| Crystal | Case | Functional | Remark | Vibrational frequency in the harmonic approximation [1/cm] | Harmonic frequency of the deuterated isotopologue (D replacing H) [1/cm] |
|---|---|---|---|---|---|
| amorphous SiO2 with 4.1 OH/nm² | band of the O-H stretch of hydrogen-bonded OH bonded to Si (the highest in wavenumber of 3 such; one mode per cell) at the reacting site after the step O-H* + SiMe3(OMe) → O-SiMe2(OMe)* + CH4, 1.5 nm² supercell | r²SCAN+rVV10 | such values missed their lab check in r2SCAN+rVV10; one small patch, and a learned potential made the glass; the product may have lower forms | 3476 | 2531 |